Within transition-state theory on rev-vdW-DF2//r²SCAN+rVV10, the reaction [C6H5O]* + MoO2Cl2 → Cl* + [C6H5O]MoO2Cl at a full inhibitor layer of phenol (bound by phenol → C6H5O* + H*; 1.7 per nm²) on NH2/NH-terminated amorphous Si3N4 (4.3 NH2/nm², 4.3 NH/nm²) (at a gas pressure of 10 Pa, in a 1.16 nm² simulation cell) (remark: not checked against measurements; its edge-sharing tetrahedra may be unusually reactive; one patch of a glass that a learned potential made; the slab has a lower form; with estimated vibrations) is found to have a log10 of the net rate per site in s⁻¹, ignoring competing reactions (250 °C) of -7.6, a log10 of the net rate per site in s⁻¹, ignoring competing reactions (400 °C) of -6.0 and a log10 of the net rate per site in s⁻¹, ignoring competing reactions (550 °C) of -4.9.
The reaction O-H* + HfCp2Cl2 → O-Hf(C5H5)Cl2* + CpH (HfCp2Cl2 = dichlorobis(cyclopentadienyl)hafnium) at a full inhibitor layer of acetic acid (bound by AcOH + OH* → C2H3O2* + H2O; 3.4 per nm²), less one molecule per cell, on non-crystalline SiO2 with 4.1 surface OH groups per square nanometer (at a gas pressure of 10 Pa, in a 1.45 nm² simulation cell) was studied in transition-state theory on ωB97M-V//r²SCAN+rVV10 (remark: not checked against measurements; one patch of a glass that a learned potential made; the slab has a lower form; with estimated vibrations), where its log10 of the net rate per site in s⁻¹, ignoring competing reactions (150 °C) equals -13.2, its log10 of the net rate per site in s⁻¹, ignoring competing reactions (250 °C) equals -11.3 and its log10 of the net rate per site in s⁻¹, ignoring competing reactions (350 °C) equals -10.0.